First-principles data

* (CH3)3CNH2 adsorbed on Mo(110) precovered with 1.1 PhMe per nm², cell cross-section 1.75 nm^2: optB88-vdW//rev-vdW-DF2 (remark: the same calculation in rev-vdW-DF2 missed its lab check on clean surfaces; the clean surface's cell may differ in width) adsorption energy relative to that on the clean surface (positive = destabilized) 0.10 eV
* (CH₃)₂NNH₂ adsorbed on a (111) rhodium surface already carrying 1.9 acetylacetonate groups per square nanometer, 1.57 nm² cell, acac: acetylacetonate: RPBE//rev-vdW-DF2 (remark: the same calculation in rev-vdW-DF2 missed its lab check on clean surfaces; the clean surface's cell may differ in width) adsorption energy relative to that on the clean surface (positive = destabilized) 0.26 eV
* CH₂CH₂OH adsorbed on Ru(0001) precovered with 1.3 hfac per nm², 1.59 nm² cell, hfac: hexafluoroacetylacetonate: RPBE//rev-vdW-DF2 (remark: the same calculation in rev-vdW-DF2 missed its lab check on clean surfaces; the clean surface's cell may differ in width) adsorption energy relative to that on the clean surface (positive = destabilized) -0.22 eV